DFT results

a-In-Zn-O (cation ratio In:Zn = 2:1), In atom (bonded to 6 O; 3.89 Å from the defect) at an O vacancy holding two H (charge 0; as two H on metals; the missing O was bonded to 4 In; nearest metals In at 2.1 Å, In at 2.3 Å, In at 2.4 Å, In at 2.8 Å and Zn at 3.7 Å) / HSE06 on r2SCAN geometries (remark: such values missed their lab check, which had only other elements; a learned potential made the glass) / C_Q(¹¹⁵In) 96 MHz
a-In-Zn-O (cation ratio In:Zn = 5:1), In atom (bonded to 4 O; 3.70 Å from the defect) at interstitial H (charge -1; as H on metal; nearest metals In at 1.8 Å, In at 2.3 Å, In at 2.4 Å, In at 3.6 Å and In at 3.7 Å) / LAK on r2SCAN geometries (remark: such values missed their lab check, which had only other elements; a learned potential made the glass; usually not the lowest form at this charge; includes a lasting rearrangement of the glass) / C_Q(¹¹⁵In) 234 MHz
a-In2O3, In atom (bonded to 6 O at 2.09 to 2.54 Å) (the higher in coupling of 2 such), pristine structure from quench run 5 / r2SCAN with semicore states (remark: such values missed their lab check, which had only other elements; a learned potential made the glass) / C_Q(¹¹⁵In) 306 MHz
amorphous In-Ga-Zn oxide (In:Ga:Zn = 1:1:4), In atom (bonded to 6 O at 2.10 to 2.48 Å), defect-free, quenched sample 6 / r2SCAN with semicore states (remark: such values missed their lab check, which had only other elements; a learned potential made the glass) / C_Q(¹¹⁵In) 387 MHz
amorphous In-Ga-Zn oxide (In:Ga:Zn = 2:1:3), In atom (bonded to 6 O; 3.21 Å from the defect) at interstitial H (charge -1; as H on metal; nearest metals Zn at 1.7 Å, In at 1.8 Å, Zn at 2.7 Å, Zn at 2.8 Å and Zn at 3.0 Å) / LAK on r2SCAN geometries (remark: such values missed their lab check, which had only other elements; a learned potential made the glass; usually not the lowest form at this charge; includes a lasting rearrangement of the glass) / C_Q(¹¹⁵In) 89 MHz
a-InGaZnO4 at a low density of 5.24 g/cm³, In atom (bonded to 5 O; 3.12 Å from the defect) at interstitial H (charge +1; as a hydroxyl; nearest metals Ga at 2.4 Å, Ga at 2.6 Å, In at 2.8 Å, In at 3.1 Å and Zn at 3.3 Å) / HSE06 on r2SCAN geometries (remark: such values missed their lab check, which had only other elements; a learned potential made the glass; includes a lasting rearrangement of the glass) / C_Q(¹¹⁵In) 243 MHz
a-In-Ga-O (cation ratio In:Ga = 2:1), In atom (bonded to 6 O; to 5 O without the defect; 2.71 Å from the defect) at interstitial H (charge -1; as a hydroxyl; nearest metals In at 2.5 Å, In at 2.7 Å, In at 2.7 Å, In at 2.7 Å and In at 2.8 Å) / LAK on r2SCAN geometries (remark: such values missed their lab check, which had only other elements; a learned potential made the glass; metals trap two of the electrons, and in HSE06 such forms are almost never as stable as charge +1; includes a lasting rearrangement of the glass) / C_Q(¹¹⁵In) 156 MHz
amorphous In-Ga-Zn-O (In:Ga:Zn = 3:2:1), In atom (bonded to 5 O at 2.08 to 2.18 Å), pristine structure from quench run 6 / r2SCAN with semicore states (remark: such values missed their lab check, which had only other elements; a learned potential made the glass) / C_Q(¹¹⁵In) -109 MHz